Relaxed structures from a DFT study of interstitial C near the interface of Al2O3 on 4H-SiC(0001)

They can include metastable forms and reference structures, such as a clean host or a free molecule. Learned potentials proposed many of the starting structures, and made any amorphous part.

A periodic cell (Al50C76H4O81Si75, charge -2), relaxed in r2SCAN:
286
Lattice="11.0974 0 0 -0.4268 11.0892 0 0.2194 0.2714 24.2736" pbc="T T T"
C 8.204 0.749 0.117
C 0.135 0.014 0.24
C 10.348 3.059 0.212
C 7.333 3.708 0.24
C 4.336 4.464 0.223
C 6.507 6.647 0.209
C 0.46 8.181 0.198
C 5.209 1.481 0.3
C 2.291 2.335 0.3
C 3.477 7.509 0.285
C 8.69 8.879 0.257
C 5.606 9.586 0.253
C 2.651 10.32 0.288
C 1.313 5.216 0.378
C 9.478 5.951 0.429
Si 0.522 1.807 0.742
Si 6.507 0.225 0.807
Si 8.634 2.483 0.778
Si 5.624 3.237 0.846
Si 4.774 6.196 0.786
Si 1.736 6.997 0.843
Si 6.914 8.383 0.812
Si 9.051 10.647 0.818
Si 3.501 0.951 0.854
Si 7.749 5.425 0.888
Si 0.968 9.853 0.894
Si 2.677 4.034 0.983
Si 10.727 4.714 1.044
Si 9.942 7.673 0.97
Si 3.932 9.186 0.982
C 6.49 0.275 2.737
C 0.522 1.764 2.704
C 8.622 2.493 2.723
C 4.762 6.214 2.732
C 6.931 8.408 2.741
C 9.05 10.638 2.738
C 3.49 1.027 2.767
C 5.62 3.242 2.758
C 2.639 4.006 2.838
C 7.747 5.449 2.789
C 1.78 6.949 2.773
C 9.903 7.68 2.84
C 0.93 9.887 2.797
C 10.736 4.715 2.881
C 3.928 9.165 2.85
Si 1.783 0.53 3.381
Si 9.903 1.276 3.358
Si 6.912 2.003 3.361
Si 3.923 2.748 3.403
Si 0.931 3.474 3.423
Si 9.014 4.21 3.42
Si 6.034 4.972 3.388
Si 3.068 5.739 3.412
Si 0.086 6.456 3.449
Si 8.184 7.179 3.41
Si 5.213 7.926 3.395
Si 2.211 8.668 3.428
Si 10.322 9.415 3.413
Si 7.34 10.14 3.371
Si 4.354 10.893 3.408
C 1.773 0.541 5.294
C 9.888 1.284 5.281
C 6.897 2.015 5.28
C 3.912 2.758 5.307
C 0.923 3.486 5.318
C 9.018 4.229 5.317
C 6.032 4.981 5.297
C 3.058 5.727 5.316
C 0.074 6.456 5.338
C 8.174 7.191 5.312
C 5.198 7.93 5.306
C 2.201 8.669 5.328
C 10.308 9.42 5.311
C 7.325 10.147 5.285
C 4.338 10.898 5.309
Si 6.471 0.292 5.914
Si 3.478 1.035 5.921
Si 0.494 1.765 5.925
Si 8.595 2.506 5.919
Si 5.62 3.254 5.915
Si 2.631 3.994 5.926
Si 10.733 4.724 5.935
Si 7.74 5.469 5.929
Si 4.763 6.214 5.937
Si 9.88 7.694 5.933
Si 6.896 8.428 5.931
Si 3.913 9.168 5.931
Si 0.919 9.906 5.93
Si 9.027 10.65 5.916
Si 1.778 6.949 5.954
C 6.454 0.295 7.807
C 3.467 1.041 7.813
C 0.485 1.771 7.819
C 8.579 2.515 7.819
C 5.614 3.266 7.811
C 2.62 3.999 7.823
C 10.724 4.732 7.827
C 7.741 5.481 7.819
C 4.754 6.22 7.833
C 1.768 6.947 7.845
C 9.873 7.702 7.817
C 6.882 8.435 7.828
C 3.899 9.175 7.835
C 0.914 9.903 7.824
C 9.016 10.657 7.811
Si 8.148 0.787 8.443
Si 5.179 1.539 8.428
Si 2.193 2.275 8.447
Si 10.289 3 8.438
Si 4.329 4.493 8.45
Si 10.728 11.131 8.446
Si 7.313 3.772 8.464
Si 1.334 5.221 8.465
Si 9.445 5.984 8.455
Si 6.465 6.707 8.47
Si 3.472 7.452 8.474
Si 0.479 8.177 8.464
Si 8.587 8.932 8.454
Si 5.604 9.666 8.476
Si 2.614 10.411 8.461
C 8.12 0.787 10.34
C 5.166 1.559 10.301
C 10.267 2.993 10.322
C 4.318 4.495 10.35
C 9.45 6.006 10.332
C 8.573 8.945 10.336
C 10.724 11.122 10.339
C 2.188 2.289 10.36
C 7.309 3.797 10.391
C 1.319 5.212 10.374
C 6.462 6.709 10.36
C 3.455 7.456 10.38
C 0.476 8.168 10.363
C 5.588 9.672 10.392
C 2.601 10.428 10.367
Si 0.467 1.771 10.915
Si 8.552 2.506 10.906
Si 8.993 10.663 10.937
Si 6.405 0.321 10.991
Si 3.474 1.072 10.959
Si 5.599 3.27 10.952
Si 2.611 4.012 10.961
Si 10.68 4.731 10.961
Si 4.758 6.225 10.966
Si 1.745 6.927 10.983
Si 9.85 7.729 10.992
Si 6.873 8.432 11.017
Si 3.877 9.187 10.991
Si 0.901 9.885 10.975
Si 7.779 5.544 11.05
H 0.481 1.745 12.394
O 10.548 4.666 12.544
H 4.73 6.19 12.458
O 6.189 0.452 12.627
O 3.59 1.171 12.629
O 8.429 2.43 12.564
O 5.551 3.192 12.624
O 2.731 4.039 12.64
O 1.809 6.881 12.646
O 9.727 7.907 12.646
O 6.906 8.296 12.614
O 3.763 9.316 12.635
O 0.874 9.68 12.62
O 9.055 10.751 12.572
O 7.992 5.699 12.687
Al 4.248 10.913 13.523
Al 3.916 2.901 13.609
Al 8.081 7.451 13.618
Al 6.863 2.316 13.721
Al 9.271 4.184 13.673
Al 1.983 8.533 13.707
Al 9.549 1.09 13.772
Al 10.15 9.431 13.757
Al 2.516 5.481 13.943
O 10.262 2.69 14.202
O 10.492 11.153 14.41
O 7.944 1.04 14.617
O 7.652 3.775 14.551
O 2.681 10.23 14.598
O 5.008 1.882 14.655
O 2.878 7.167 14.71
O 8.68 8.896 14.678
O 3.835 4.4 14.762
O 0.438 8.693 14.817
O 1.993 1.821 14.851
O 1.166 4.688 14.95
Al 1.104 11.184 14.885
O 9.614 5.371 15.025
Al 0.651 2.93 15.1
O 5.21 10.411 15.066
O 7.459 6.869 15.257
Al 7.685 5.156 15.699
Al 6.648 11.217 15.807
Al 0.003 5.677 15.888
Al 3.881 9.687 16.043
Al 8.061 8.397 16.307
Al 4.684 1.53 16.361
Al 4.329 4.48 16.47
Al 2.95 7.301 16.463
O 6.12 4.401 16.643
O 0.573 10.718 16.617
O 10.97 2.483 16.697
O 1.067 6.909 16.724
Al 0.398 8.685 16.678
O 4.579 8.14 16.791
O 2.328 8.979 16.837
O 6.369 1.456 16.856
O 7.383 10.095 16.946
O 3.535 11.163 16.977
O 9.691 8.444 17.15
O 3.275 5.726 17.218
O 4.027 2.888 17.274
O 8.527 4.966 17.298
O 11.057 4.977 17.523
Al 0.326 1.034 17.566
Al 6.862 3.024 17.618
Al 9.892 3.655 17.71
O 7.162 7.508 17.815
Al 2.025 10.585 17.812
O 8.522 2.518 17.933
Al 1.589 5.595 18.148
O 1.939 1.205 18.197
Al 8.388 6.344 18.406
Al 5.368 7.86 18.401
O 2.013 3.956 18.645
O 0.555 8.99 18.611
Al 7.087 10.345 18.738
Al 3.106 2.405 18.767
O 10.41 0.403 18.894
Al 9.915 8.737 19.001
O 5.517 9.622 18.995
O 10.423 2.951 19.345
O 6.219 3.423 19.288
Al 9.085 1.632 19.447
O 9.72 7.019 19.357
O 2.58 10.141 19.396
O 7.398 0.866 19.537
O 5.451 6.297 19.512
O 4.625 1.205 19.597
O 3.708 7.98 19.623
O 8.276 9.371 19.577
O 1.565 6.594 19.675
O 8.12 5.325 19.835
Al 1.938 8.461 19.76
Al 0.931 3.352 19.902
Al 4.201 10.506 19.857
Al 6.458 4.994 20.038
Al 5.963 2.063 20.434
O 2.325 2.429 20.366
Al 10.511 11.198 20.695
Al 4.372 6.946 20.835
O 10.237 9.421 20.919
Al 9.401 6.181 20.954
O 0.59 4.465 21.149
O 9.481 1.028 21.169
Al 1.422 6.044 21.447
Al 8.454 9.109 21.424
O 4.644 2.862 21.604
O 3.379 5.676 21.622
O 8.192 7.324 21.632
O 1.669 8.714 21.579
O 4.334 10.258 21.62
Al 3.025 1.93 21.817
O 7.242 2.293 21.798
O 10.89 6.892 21.772
O 5.657 7.796 21.758
O 6.416 5.058 21.863
O 2.532 0.284 21.985
O 7.138 10.233 21.978
C 1.088 0.77 22.056
O 9.238 4.64 22.075
Al 8.198 0.82 22.376
Al 6.812 6.739 22.537
Al 0.01 8.589 22.459
Al 7.67 3.886 22.562
Al 4.089 4.29 22.613
Al 5.565 9.432 22.581
Al 2.797 9.812 22.612
Al 10.882 4.192 22.722
O 0.014 11.02 23.044
O 9.306 9.064 23.105
O 2.751 3.034 23.158
O 1.205 5.321 23.23
O 3.713 8.279 23.17
H 5.424 1.764 23.477
H 9.76 6.283 23.617

A periodic cell (Al50C76H4O81Si75, charge -2), relaxed in r2SCAN:
286
Lattice="11.0974 0 0 -0.4268 11.0892 0 0.2194 0.2714 24.2736" pbc="T T T"
C 8.174 0.734 0.121
C 2.302 2.306 0.18
C 10.315 3.027 0.196
C 7.312 3.701 0.224
C 4.317 4.47 0.238
C 6.493 6.641 0.228
C 0.422 8.153 0.246
C -0.361 11.017 0.213
C 5.191 1.466 0.293
C 1.29 5.172 0.348
C 3.441 7.508 0.256
C 8.636 8.848 0.305
C 5.577 9.575 0.299
C 2.606 10.319 0.294
C 9.456 5.931 0.433
Si 0.508 1.753 0.633
Si 6.485 0.214 0.824
Si 3.473 0.947 0.835
Si 8.609 2.467 0.771
Si 5.606 3.23 0.834
Si 4.751 6.198 0.781
Si 1.705 6.965 0.823
Si 9.005 10.617 0.846
Si 7.73 5.41 0.894
Si 6.88 8.365 0.861
Si 0.928 9.824 0.916
Si 2.65 3.993 0.952
Si 10.7 4.68 1.018
Si 9.906 7.646 0.999
Si 3.89 9.17 0.984
C 6.469 0.258 2.746
C 0.511 1.728 2.653
C 8.602 2.472 2.716
C 5.604 3.223 2.749
C 4.74 6.199 2.728
C 3.473 1.007 2.753
C 2.618 3.969 2.813
C 7.729 5.427 2.793
C 1.76 6.915 2.76
C 6.9 8.386 2.773
C 0.906 9.863 2.808
C 9.017 10.611 2.755
C 10.72 4.687 2.863
C 9.878 7.652 2.862
C 3.898 9.144 2.85
Si 9.89 1.253 3.34
Si 1.765 0.51 3.368
Si 6.895 1.985 3.361
Si 3.906 2.724 3.391
Si 0.911 3.438 3.394
Si 9 4.187 3.413
Si 6.014 4.953 3.382
Si 3.047 5.706 3.396
Si 0.068 6.424 3.444
Si 8.161 7.155 3.424
Si 5.184 7.905 3.405
Si 2.186 8.638 3.425
Si 10.298 9.389 3.421
Si 7.313 10.12 3.389
Si 4.331 10.874 3.404
C 1.76 0.518 5.286
C 9.878 1.262 5.27
C 6.884 1.994 5.279
C 3.9 2.733 5.297
C 0.91 3.457 5.3
C 9.006 4.206 5.312
C 6.018 4.957 5.293
C 3.043 5.697 5.305
C 0.061 6.428 5.333
C 8.158 7.167 5.321
C 5.178 7.907 5.312
C 2.184 8.641 5.324
C 10.293 9.396 5.316
C 7.308 10.125 5.296
C 4.321 10.874 5.306
Si 6.455 0.27 5.915
Si 3.464 1.012 5.916
Si 0.482 1.741 5.917
Si 8.585 2.482 5.913
Si 5.607 3.23 5.91
Si 2.617 3.965 5.915
Si 10.723 4.696 5.925
Si 7.727 5.443 5.926
Si 4.748 6.187 5.932
Si 1.764 6.92 5.946
Si 9.869 7.668 5.931
Si 6.88 8.403 5.935
Si 3.895 9.144 5.929
Si 0.906 9.882 5.924
Si 9.014 10.63 5.914
C 6.444 0.27 7.808
C 3.46 1.017 7.81
C 0.479 1.748 7.815
C 8.572 2.49 7.815
C 5.606 3.241 7.809
C 2.613 3.972 7.815
C 10.719 4.705 7.821
C 7.734 5.455 7.816
C 4.746 6.193 7.83
C 1.761 6.92 7.837
C 9.867 7.678 7.814
C 6.873 8.41 7.829
C 3.889 9.15 7.832
C 0.907 9.879 7.82
C 9.008 10.635 7.808
Si 8.14 0.763 8.442
Si 5.172 1.515 8.428
Si 2.188 2.25 8.444
Si 10.282 2.974 8.435
Si 4.322 4.466 8.446
Si 9.44 5.958 8.447
Si 8.581 8.909 8.449
Si 10.722 11.108 8.439
Si 7.307 3.746 8.46
Si 1.33 5.195 8.458
Si 6.459 6.681 8.467
Si 3.465 7.425 8.467
Si 0.475 8.151 8.456
Si 5.595 9.64 8.472
Si 2.607 10.388 8.458
C 8.115 0.762 10.339
C 5.166 1.533 10.303
C 10.265 2.97 10.323
C 4.317 4.468 10.348
C 9.452 5.982 10.322
C 8.573 8.923 10.331
C 10.723 11.098 10.331
C 2.19 2.263 10.36
C 7.309 3.774 10.387
C 1.324 5.188 10.367
C 6.463 6.683 10.36
C 3.454 7.427 10.372
C 0.48 8.143 10.357
C 5.581 9.641 10.384
C 2.601 10.403 10.368
Si 0.468 1.746 10.909
Si 8.547 2.483 10.907
Si 10.687 4.711 10.948
Si 8.993 10.643 10.931
Si 6.4 0.286 10.989
Si 3.478 1.047 10.962
Si 5.602 3.246 10.951
Si 2.613 3.986 10.961
Si 7.785 5.52 11.046
Si 4.758 6.198 10.961
Si 1.749 6.9 10.981
Si 9.854 7.706 10.978
Si 6.872 8.408 11.008
Si 3.872 9.153 10.982
Si 0.899 9.861 10.966
H 0.489 1.714 12.386
O 10.583 4.67 12.534
H 4.725 6.167 12.453
O 6.177 0.373 12.62
O 3.604 1.138 12.636
O 8.421 2.415 12.564
O 5.563 3.176 12.623
O 2.738 4.016 12.642
O 1.831 6.859 12.648
O 9.746 7.894 12.632
O 6.914 8.283 12.607
O 3.745 9.264 12.633
O 0.871 9.656 12.616
O 9.072 10.745 12.565
O 8.02 5.685 12.681
Al 4.251 10.852 13.506
Al 3.912 2.875 13.619
Al 8.121 7.462 13.588
Al 6.882 2.358 13.748
Al 9.321 4.194 13.671
Al 2.001 8.511 13.708
Al 10.206 9.437 13.732
Al 9.562 1.084 13.758
Al 2.539 5.471 13.938
O 10.295 2.683 14.157
O 10.534 11.166 14.388
O 7.953 1.047 14.619
O 7.709 3.793 14.569
O 8.721 8.929 14.642
O 2.699 10.215 14.602
O 5.059 1.923 14.666
O 2.886 7.15 14.73
O 2.055 1.837 14.81
O 3.865 4.407 14.757
O 0.467 8.68 14.819
Al 1.143 11.198 14.878
O 1.213 4.671 14.965
O 9.703 5.357 15.036
Al 0.683 2.918 15.061
O 5.193 10.417 15.085
O 7.539 6.882 15.229
Al 7.783 5.185 15.702
Al 6.648 11.219 15.796
Al 0.077 5.636 15.951
Al 3.87 9.697 16.078
Al 4.693 1.528 16.346
Al 8.145 8.425 16.259
Al 4.366 4.473 16.458
Al 2.943 7.283 16.484
O 10.989 2.477 16.637
O 6.169 4.441 16.639
O 0.621 10.729 16.587
Al 0.42 8.7 16.681
O 1.074 6.912 16.77
O 4.602 8.1 16.812
O 6.375 1.458 16.868
O 2.359 8.969 16.873
O 7.333 10.053 16.921
O 3.516 11.19 16.999
O 9.727 8.49 17.15
O 3.285 5.696 17.247
O 4.022 2.884 17.257
O 8.683 5.016 17.276
Al 0.235 0.992 17.536
Al 6.893 3.048 17.587
O 0.117 4.886 17.607
Al 9.944 3.616 17.691
O 7.311 7.462 17.734
O 8.531 2.554 17.932
Al 1.989 10.61 17.856
O 1.855 1.238 18.221
Al 5.64 7.793 18.239
Al 1.692 5.57 18.259
Al 8.611 6.414 18.376
O 10.082 0.236 18.513
O 0.57 9.123 18.628
Al 7.09 10.367 18.715
Al 3.115 2.356 18.756
O 2.196 3.945 18.924
Al 9.903 8.994 19.03
O 5.57 9.487 18.971
O 6.299 3.527 19.235
O 10.495 2.782 19.268
Al 9.129 1.504 19.372
O 9.822 7.187 19.388
O 2.61 10.234 19.419
O 7.324 0.892 19.513
O 5.438 6.425 19.502
O 8.196 9.36 19.604
O 1.624 6.667 19.711
O 4.428 1.526 19.834
O 8.213 5.415 19.777
Al 0.884 3.33 19.929
Al 1.809 8.579 19.884
Al 6.535 5.113 19.993
Al 4.185 9.899 19.984
O 3.606 8.198 20.057
Al 6.07 2.153 20.346
O 2.064 2.204 20.569
Al 4.406 6.987 20.947
Al 9.476 6.256 20.952
O 10.164 9.537 20.997
O 0.511 4.54 21.061
O 9.457 1.02 21.163
C 1.417 1.204 21.438
Al 8.406 9.128 21.429
Al 3.564 1.953 21.549
O 4.833 3.183 21.548
Al 1.414 6.049 21.475
Al 10.554 11.266 21.453
O 8.209 7.34 21.582
O 1.547 8.972 21.648
O 3.363 5.734 21.664
O 4.341 10.35 21.686
O 7.258 2.329 21.775
O 6.512 5.165 21.813
O 10.949 6.973 21.813
O 5.701 7.847 21.821
O 2.599 0.55 21.981
O 7.099 10.266 21.999
O 9.258 4.663 22.061
Al 8.148 0.846 22.379
Al 7.678 3.936 22.538
Al 6.882 6.784 22.561
Al -0.057 8.686 22.57
Al 2.728 9.962 22.635
Al 10.883 4.077 22.668
Al 4.05 4.359 22.653
Al 5.542 9.46 22.656
O 2.926 2.93 23.048
O 3.672 8.328 23.147
O -0.183 10.763 23.116
O 1.216 5.209 23.191
O 9.174 8.929 23.16
H 5.439 1.746 23.469
H 9.747 6.267 23.621

A periodic cell (Al50C76H4O81Si75, charge -2), relaxed in r2SCAN:
286
Lattice="11.0974 0 0 -0.4268 11.0892 0 0.2194 0.2714 24.2736" pbc="T T T"
C 8.21 0.736 0.126
C 0.141 0.019 0.188
C 2.333 2.3 0.165
C 10.345 3.047 0.21
C 7.338 3.697 0.238
C 4.339 4.451 0.197
C 6.516 6.634 0.238
C 0.45 8.165 0.211
C 5.221 1.459 0.286
C 3.448 7.468 0.287
C 8.689 8.875 0.269
C 5.607 9.564 0.285
C 2.643 10.296 0.294
C 1.313 5.188 0.381
C 9.478 5.94 0.437
Si 0.548 1.801 0.683
Si 6.512 0.21 0.813
Si 3.501 0.936 0.821
Si 8.636 2.472 0.779
Si 5.623 3.224 0.828
Si 4.766 6.175 0.779
Si 6.918 8.364 0.836
Si 9.064 10.642 0.809
Si 2.682 3.994 0.934
Si 7.751 5.409 0.901
Si 1.722 6.97 0.859
Si 0.955 9.844 0.883
Si 10.725 4.697 1.044
Si 9.938 7.66 0.98
Si 3.919 9.149 0.976
C 6.491 0.262 2.738
C 3.493 1.011 2.747
C 0.535 1.754 2.673
C 8.622 2.481 2.723
C 5.62 3.228 2.747
C 4.758 6.198 2.729
C 9.055 10.629 2.732
C 2.639 3.978 2.806
C 7.747 5.434 2.799
C 1.766 6.929 2.784
C 9.896 7.667 2.849
C 6.931 8.396 2.756
C 3.921 9.145 2.846
C 0.922 9.877 2.79
C 10.733 4.701 2.882
Si 9.911 1.267 3.343
Si 1.786 0.52 3.365
Si 6.911 1.992 3.357
Si 3.922 2.73 3.387
Si 0.934 3.459 3.406
Si 9.013 4.196 3.423
Si 6.029 4.957 3.384
Si 3.062 5.715 3.397
Si 8.181 7.165 3.419
Si 5.207 7.91 3.395
Si 2.203 8.653 3.423
Si 10.319 9.404 3.413
Si 7.342 10.131 3.371
Si 4.35 10.878 3.397
Si 0.078 6.44 3.455
C 1.77 0.531 5.285
C 9.889 1.275 5.273
C 6.893 2.006 5.279
C 3.909 2.746 5.298
C 0.921 3.475 5.309
C 9.015 4.218 5.32
C 6.028 4.969 5.296
C 3.052 5.712 5.308
C 0.067 6.444 5.343
C 8.169 7.181 5.321
C 5.192 7.919 5.308
C 2.195 8.658 5.326
C 10.304 9.41 5.313
C 7.324 10.139 5.287
C 4.334 10.886 5.303
Si 6.466 0.282 5.91
Si 3.474 1.024 5.914
Si 0.492 1.756 5.917
Si 8.592 2.495 5.916
Si 5.615 3.243 5.91
Si 2.627 3.981 5.919
Si 10.73 4.712 5.932
Si 7.735 5.458 5.929
Si 4.757 6.202 5.933
Si 1.773 6.937 5.949
Si 9.876 7.685 5.935
Si 6.891 8.419 5.933
Si 3.908 9.158 5.928
Si 0.916 9.897 5.925
Si 9.025 10.643 5.913
C 6.447 0.287 7.808
C 3.462 1.033 7.81
C 0.48 1.765 7.815
C 8.573 2.506 7.819
C 5.606 3.258 7.811
C 2.614 3.991 7.82
C 10.719 4.724 7.826
C 7.735 5.473 7.821
C 4.747 6.213 7.833
C 1.764 6.941 7.844
C 9.868 7.696 7.821
C 6.875 8.43 7.832
C 3.894 9.168 7.836
C 0.909 9.897 7.823
C 9.011 10.651 7.81
Si 8.142 0.779 8.443
Si 5.172 1.532 8.427
Si 2.187 2.268 8.442
Si 10.284 2.994 8.436
Si 4.322 4.486 8.448
Si 10.724 11.126 8.442
Si 7.305 3.764 8.463
Si 1.327 5.216 8.463
Si 9.44 5.977 8.453
Si 6.458 6.701 8.469
Si 3.467 7.446 8.475
Si 0.476 8.171 8.463
Si 8.582 8.927 8.454
Si 5.596 9.661 8.479
Si 2.608 10.404 8.459
C 8.113 0.782 10.343
C 5.157 1.554 10.302
C 10.259 2.991 10.323
C 9.443 6.003 10.332
C 8.568 8.943 10.338
C 10.718 11.12 10.337
C 2.179 2.284 10.356
C 7.297 3.792 10.393
C 4.306 4.492 10.35
C 1.31 5.212 10.375
C 6.455 6.706 10.363
C 3.45 7.456 10.387
C 0.473 8.166 10.368
C 5.578 9.671 10.403
C 2.595 10.424 10.369
Si 0.459 1.769 10.911
Si 8.543 2.503 10.902
Si 8.989 10.661 10.938
Si 6.396 0.322 10.997
Si 3.465 1.068 10.956
Si 5.583 3.267 10.955
Si 2.598 4.008 10.958
Si 10.672 4.729 10.963
Si 7.771 5.539 11.047
Si 4.751 6.22 10.967
Si 1.742 6.925 10.988
Si 9.846 7.726 10.989
Si 6.867 8.43 11.015
Si 3.868 9.186 11.005
Si 0.895 9.885 10.975
H 0.47 1.744 12.392
O 10.535 4.671 12.549
H 4.723 6.183 12.46
O 6.182 0.469 12.639
O 3.57 1.167 12.626
O 8.421 2.428 12.56
O 5.52 3.187 12.627
O 2.692 4.037 12.636
O 9.733 7.908 12.645
O 6.907 8.302 12.613
O 0.87 9.692 12.628
O 9.066 10.756 12.575
O 7.99 5.693 12.687
O 1.816 6.885 12.657
O 3.741 9.324 12.656
Al 3.856 2.889 13.617
Al 8.093 7.469 13.608
Al 4.241 10.941 13.556
Al 6.841 2.304 13.699
Al 9.233 4.202 13.662
Al 2.007 8.558 13.719
Al 9.542 1.105 13.767
Al 10.174 9.448 13.75
Al 2.486 5.51 13.933
O 10.235 2.714 14.211
O 10.499 11.182 14.418
O 7.613 3.774 14.533
O 7.942 1.047 14.616
O 2.697 10.27 14.628
O 4.969 1.872 14.655
O 3.787 4.426 14.74
O 2.87 7.189 14.74
O 8.705 8.907 14.669
O 1.996 1.872 14.806
O 0.457 8.715 14.828
Al 1.119 11.222 14.87
O 1.122 4.734 14.957
O 9.546 5.402 15.029
Al 0.639 2.967 15.07
O 5.224 10.428 15.101
O 7.435 6.903 15.237
Al 7.612 5.177 15.648
Al 7.08 0.179 15.84
Al -0.056 5.728 15.87
Al 3.907 9.712 16.093
Al 8.085 8.411 16.287
Al 4.721 1.599 16.386
Al 4.287 4.555 16.431
Al 2.934 7.313 16.5
O 6.049 4.476 16.577
O 0.608 10.741 16.61
O 11.02 2.511 16.689
O 1.035 6.938 16.745
Al 0.409 8.732 16.697
O 6.407 1.574 16.848
O 4.588 8.122 16.849
O 2.354 9.012 16.875
O 7.365 10.096 16.952
O 3.585 11.222 17.017
O 9.699 8.462 17.137
O 3.951 2.959 17.224
O 8.359 4.788 17.297
O 3.205 5.725 17.252
Al 0.287 1.018 17.54
O 10.867 5.089 17.519
Al 7.026 3.194 17.563
Al 9.954 3.591 17.748
O 7.236 7.442 17.781
Al 2.064 10.668 17.822
O 8.608 2.434 17.92
O 1.892 1.273 18.171
Al 1.424 5.687 18.194
Al 8.427 6.241 18.383
Al 5.534 7.816 18.36
Al 2.823 2.693 18.531
O 0.526 8.999 18.622
O 1.708 4.02 18.658
Al 7.088 10.34 18.749
O 10.414 0.336 18.86
Al 9.892 8.707 18.998
O 5.556 9.54 19.019
O 6.279 3.428 19.224
O 9.734 6.972 19.332
O 10.462 2.874 19.392
O 2.532 10.241 19.417
O 7.439 0.857 19.517
Al 9.13 1.575 19.451
O 5.395 6.382 19.566
O 8.252 9.331 19.565
O 1.584 6.674 19.701
O 8.082 5.324 19.835
Al 1.866 8.556 19.835
O 3.66 8.236 19.96
Al 4.181 10.203 20.014
Al 0.945 3.181 20.126
Al 6.397 5.003 20.062
O 4.78 0.962 20.173
O 2.597 2.564 20.267
Al 6.159 2.036 20.396
Al 10.54 11.12 20.668
O 10.204 9.367 20.899
Al 9.411 6.177 20.96
Al 4.349 7.043 20.988
O 9.511 0.93 21.148
O 0.582 4.484 21.148
Al 8.445 9.111 21.418
Al 3.574 1.779 21.457
O 4.892 3.057 21.522
Al 1.442 6.031 21.462
O 3.367 5.683 21.622
O 8.216 7.332 21.632
O 1.571 8.858 21.612
O 7.382 2.306 21.774
O 10.912 6.891 21.782
O 4.288 10.177 21.792
C 1.136 0.803 21.917
O 6.479 5.116 21.876
O 5.692 7.831 21.866
O 2.535 0.428 21.982
O 7.145 10.255 21.979
O 9.258 4.655 22.075
Al 8.264 0.819 22.392
Al -0.019 8.59 22.483
Al 7.689 3.908 22.557
Al 4.073 4.26 22.582
Al 6.86 6.75 22.574
Al 5.625 9.47 22.638
Al 10.89 4.169 22.723
Al 2.734 9.833 22.664
O 2.928 2.867 23.015
O 0.032 11.058 22.964
O 9.3 9.08 23.111
O 1.227 5.269 23.232
O 3.549 8.164 23.165
H 5.457 1.748 23.462
H 9.759 6.268 23.625
